First-principles data

## substitutional C on an O site near the amorphous SiO2/amorphous InGaZnO4 interface, 1.7 Å into the amorphous InGaZnO4 from interface 1
HISS results
remark: one site in one model; a metastable level in HSE06; the glass itself may hold the carrier; includes a wider rearrangement of the stack; the same calculation in HSE06 missed its lab check
thermodynamic transition level ε(+2/+1) relative to the valence band maximum of amorphous InGaZnO4: 3.51 eV

## C replacing O, plus added H, near the interface of an amorphous Al2O3 layer on amorphous InGaZnO4, 0.1 Å into the amorphous InGaZnO4 from interface 2
TASK results
remark: one site in one model; a metastable level in HSE06; the glass itself may hold the carrier; the defect moves or rebonds away from this site; includes a wider rearrangement of the stack; an unsure charge correction; its depth differs with its charge; the same calculation in HSE06 missed its lab check
thermodynamic transition level ε(+4/+3) relative to the valence band maximum of amorphous InGaZnO4: 0.11 eV